First-principles data

ωB97X-D3(BJ) gives gaseous SiFCl2Br⁺ (doublet, cation of: bromodichlorofluorosilane) a zero-point energy of 0.216 eV, a lowest harmonic wavenumber of 114 cm-1 and a highest harmonic wavenumber of 1024 cm-1. ωB97X-D3(BJ) predicts that gaseous CuCl(SMe2)⁻ (doublet, rearranged, anion of: chloro(dimethyl sulfide)copper) has a zero-point energy of 2.030 eV. ωB97X-D3(BJ) predicts that gaseous NbF5(AsH3)⁻ (doublet, anion of: (arsine)pentafluoroniobium) has a zero-point energy of 0.924 eV. ωB97X-D3(BJ) predicts that gaseous Si(vinyl)2 (name: divinylsilicon) has a zero-point energy of 2.314 eV.